DFT results

Compound  Symmetry  Case  Theory  Remark  Result
a-InGaZnO$_4$ at a low density of 5.53 g/cm³  -  O atom (bonded to 2 In and 1 Zn at 1.96 to 2.12 Å), pristine, quenched model 8  HSE06 on r²SCAN geometries  such values missed their lab check; a learned potential made the glass  ¹⁷O quadrupolar coupling constant C_Q -3.98 MHz
isolated Mo adatom on one pseudomorphic Mo layer grown on W(110)  -  -  RPBE  not checked against measurements; the added element's arrangement is assumed  E$_d$ (hopping, easiest direction) 0.601 eV
CF$_4$ on α-cristobalite SiO$_2$(101) with 4.9 Si-CH$_3$/nm²  -  intact molecule, surface coverage 0.61 nm^-2  RPBE-D3//r²SCAN+rVV10  not checked against measurements  adsorption energy (negative if bound) -0.12 eV
OsF$_2$ + O channel of gas-phase OsOF$_2$ dissociation  -  -  ωB97M-V//ωB97X-D3(BJ)  not checked against measurements  bond cleavage energy at 0 K 5.44 eV
non-crystalline TiO$_2$ with 4.1 surface OH groups per square nanometer  -  reaction Mo(CO)6 → Mo(CO)5* + CO, in-plane cell area 1.46 nm²  ωB97M-V//r²SCAN+rVV10  not checked against measurements; one patch of a glass that a learned potential made  adsorbed-product state energy with respect to the isolated reactants -0.12 eV; overall reaction energy, separated reactants to separated products 0.09 eV; desorption energy of the gaseous by-product 0.22 eV
gaseous BMeF⁺  -  singlet, cation of: fluoro(methyl)boron  ωB97X-D3(BJ)  -  zero-point energy correction 1.141 eV; lowest harmonic vibrational wavenumber 327 1/cm; harmonic wavenumber of the highest-frequency mode 3122 1/cm
AlI⁻ + Br dissociation channel of electron attachment to an isolated AlBrI molecule  -  -  PBE0-D3(BJ)//ωB97X-D3(BJ)  not checked against measurements  thermochemical threshold at 0 K 1.96 eV
the 180° domain wall on (100) in polar orthorhombic (Pca21) HfO2  -  with the tetragonal pattern reversed and the polar layers in register, strained across the polar axis by +1.5% along a and 0% along b  HSE06 on r²SCAN+rVV10 geometries  not checked against measurements  calculated bandgap (of a single domain, on the supercell's k-mesh) 6.11 eV; calculated bandgap (with the walls, on the supercell's k-mesh) 5.80 eV; VBM shift relative to a single domain 0.23 eV; E$_c$ − E$_c$(single domain) -0.07 eV
tetragonal (P42/nmc) Hf0.5Zr0.5O2 with Gd on 12.5% of the cation sites and compensating vacancies on 3.12% of the O sites  -  clamped to the polar phase's (111) plane at +2% biaxial strain, in its own lowest orientation, one quasi-random Hf14Zr14Gd4O62 cell  DFT (r2SCAN)  not checked against measurements; the tetragonal cell is distorted, and is tetragonal only on average; 4f levels left out  calculated bandgap (counting any defect levels) 4.46 eV
the reaction cyclo[C(CH)CCCCHCH]* + O* → cyclo[C(C)CCCCHCH]* + OH* on Ru(10-15)  -  -  rev-vdW-DF2  not checked against measurements  reaction energy with each species adsorbed separately 0.40 eV
the aqueous cleavage of the Zn-O bond of Zn(OH)(H2O)2-OGa(OH)2(H2O) (a cluster model of an oxide of In, Ga, Zn or Sn, such as IGZO or ITO) by HCl  -  3 further explicit waters, etchant at 1 mol/L, its parts already together, a path on which the metal first binds the new group  ωB97M-V/C-PCM//B3LYP-D4  this method missed its lab check; includes the metal's uptake of water; the metal may hold too few waters; forms with a further bridge, which can be much lower, were left out  Gibbs free energy of the reactant complex relative to the separated reactants at 25 °C -79.2 kJ mol⁻¹; Gibbs free energy of the first transition state (Zn-Cl bond formation) relative to the separated reactants at 25 °C -58.2 kJ mol⁻¹; free energy at 25 °C of the intermediate with the bond unbroken and a new non-aqua ligand on the metal centre, relative to the isolated reactants -91.6 kJ mol⁻¹; G(TS2) − G(separated reactants) for the Zn–O bond-breaking step at 25 °C -75.8 kJ mol⁻¹; Gibbs free energy change from the separated reactants to the product complex at 25 °C -86.6 kJ mol⁻¹
orthorhombic (Pca2_1) Hf$_{0.5}$Zr$_{0.5}$O$_2$(001) ferroelectric capacitor with W(110) electrodes at zero bias  -  8-cation-layer monodomain film, cation-ordered, biaxially strained by +2%, sharp interfaces, bcc W electrodes strained to the film lattice, P referenced to cubic fluorite  r²SCAN+rVV10  this method missed its lab check; includes any change in the interface's bonding  Φ$_n$(P away from electrode) − Φ$_n$(P toward electrode) -0.35 eV; Φ$_n$(P away from electrode) − Φ$_n$(P toward electrode), scaled to a thick film -0.30 eV; effective screening length -0.028 Å
gas-phase reaction MoOCl4 + HOSiH2OSiH2OH → MoO(OSiH2OSiH2OH)Cl3 + HCl  -  path: proton relay through the neighboring OH; second reactant: a molecular model of a pair of neighbouring silanols; surface modeled: silica  transition-state theory with Eckart tunneling on PBE0-D3(BJ)//ωB97X-D3(BJ)  not checked against measurements; the direct proton transfer may be lower  log10 of the bimolecular rate constant in cm³/(molecule·s) at 100 °C (high-pressure limit) -17.1; log10 of the bimolecular rate constant in cm³/(molecule·s) at 200 °C (high-pressure limit) -17.1; log10 of the bimolecular rate constant in cm³/(molecule·s) at 300 °C (high-pressure limit) -17.0; log10 of the bimolecular rate constant in cm³/(molecule·s) at 400 °C (high-pressure limit) -17.0
gas-phase reaction RuO4 + HOSiH2OSiH2OH → RuO3(OSiH2OSiH2OH)(OH)  -  second reactant: a molecular model of a pair of neighbouring silanols; surface modeled: silica  ωB97M-V//ωB97X-D3(BJ) (ωB97X-V for some structures)  not checked against measurements; the new group bends back onto the metal, which a surface may not allow; a species has a lower, rearranged form  enthalpy change from reactants to products at 298 K 86.3 kJ mol⁻¹; Δ$_r$G(100 °C, 1 bar) 153.8 kJ mol⁻¹; Δ$_r$G(200 °C, 1 bar) 172.0 kJ mol⁻¹; Δ$_r$G(300 °C, 1 bar) 189.9 kJ mol⁻¹; Δ$_r$G(400 °C, 1 bar) 207.7 kJ mol⁻¹
Ru(0001)/amorphous Al$_2$O$_3$/Ru(0001) stack  -  O atom (bonded to 3 Al at 1.76 to 1.89 Å; 3.7 Å into the amorphous Al2O3 from the electrode's outer plane) in a stack  r²SCAN ΔSCF  atoms' shifts narrowly missed their lab check; one small model of the interface; the stack has a lower, rebuilt form; the shift's zero is unsure by a few tenths of an eV  O 1s binding energy shift relative to the average in amorphous Al$_2$O$_3$ at 3 to 5.5 Å from the metal 0.38 eV
iridium (Ir)  Fm-3m  freestanding 0.68 nm thick membrane with (110) surface orientation, made, 5-atomic-layer slab, ordered H adsorption on the top side at a coverage of 9.5 × 10¹⁴ atoms/cm², conduction along [1-10] at 300 K  RPBE on rescaled r²SCAN geometries  not checked against measurements; functionals differ widely on its moments  conductance per unit width in the ballistic limit 14.8 G₀/nm; Sharvin conductance per unit cross section G$_{Sh}$/A 1.66 ×10¹⁵ S/m²; (G$_{bal}$/A)/(G$_{bal}$/A)_bulk 0.835; bulk-normalized conductivity (CRTA, same τ as bulk) 0.499; ballistic conductance relative to the clean film along the same crystal direction 1.01
O interstitial in an amorphous Ga-Zn mixed oxide (Ga:Zn = 2:1 by moles of metal)  -  at a site where it rests at charge 0 as a peroxide ion, with O bonded to Zn at 1.94 Å, Ga at 2.20 Å, and O bonded to Ga at 1.90 Å, Zn at 2.00 Å, Fermi level at the conduction band minimum, against ½O2  DFT (r2SCAN)  a learned potential made the glass; not checked against measurements, and a related check on crystals missed; one site in one model  energy required to form the defect in charge state 0 0.87 eV; energy required to form the defect in charge state -2 -1.24 eV
anti-aligned PtSe$_2$-on-SnS$_2$ bilayer in the AbC AcB registry  -  registry given bottom first, anions in caps, strained to a shared lattice constant a  optB86b-vdW  not checked against measurements; sensitive to the choice of valence shells  vdW gap d$_{vdW}$ (atomic plane to atomic plane) 2.939 Å
c-boron nitride  -  Ga$_{B}$ defect, 1e20 neutral defects per cm³ at 300 K, in the relaxation time approximation  r²SCAN + T-matrix and Boltzmann transport  this method missed its lab check  vibrational frequency below which modes carry 50% of the phonon heat flux 11 THz; phonon mean free path (MFP) at which cumulative κ reaches 50% of the total 86 nm
the reaction CH3N(CH)CH3* → N(CH3)2* + CH* on Al/Ni-terminated NiAl(110)  -  -  rev-vdW-DF2  this method missed its lab check  barrier height from the adsorbed reactant to the transition state 0.90 eV
amorphous phase of In-Ga-Zn-O with 4:1:1 cation stoichiometry  -  In atom (bonded to 5 O; to 6 O without the defect; 2.42 Å from the defect) at an O vacancy (charge +2; the missing O was bonded to 3 In and 1 Zn; nearest metals In at 2.3 Å, In at 2.4 Å, In at 2.4 Å, Zn at 2.7 Å and Ga at 3.6 Å)  LAK on r²SCAN geometries  such values missed their lab check, which had only other elements; a learned potential made the glass; includes a lasting rearrangement of the glass  indium-115 quadrupolar coupling C_Q 256 MHz
the gas-phase dissociative ionization e⁻ + ZnEt(NiPr2) → ZnEt⁺ + NiPr2 + 2 e⁻  -  -  r²SCAN-D4//ωB97X-D3(BJ)  not checked against measurements  thermochemical threshold at 0 K 9.95 eV
AlCpCl2 adsorbed on Al/Ir-terminated IrAl(110)  -  -  r²SCAN+rVV10//rev-vdW-DF2  the same calculation in rev-vdW-DF2 missed its lab check on binding energies  ΔG$_{ads}$ (harmonic approximation, 200 °C, 10 Pa) -2.06 eV; ΔG$_{ads}$ (harmonic approximation, 300 °C, 10 Pa) -1.75 eV; ΔG$_{ads}$ (harmonic approximation, 400 °C, 10 Pa) -1.44 eV
P replacing Al at the coincidence interface between Al$_3$Sc(111) and Ti(0001)  -  0.87 nm² of interface per solute atom, supercell with 1:4 surface cells, rotation angle 0°, in-plane strains in Ti of -1.6% and -1.6%  RPBE  the same calculation in r2SCAN missed its lab check; an idealized interface, with no sites tried inside the Ti; a lower structure may exist; a lower, rearranged form isn't counted; the conductor would break within itself first  Rice-Wang embrittlement energy per solute atom, signed negative for embrittlers and positive for cohesion enhancers, solute ending up on the Ti fracture surface -0.41 eV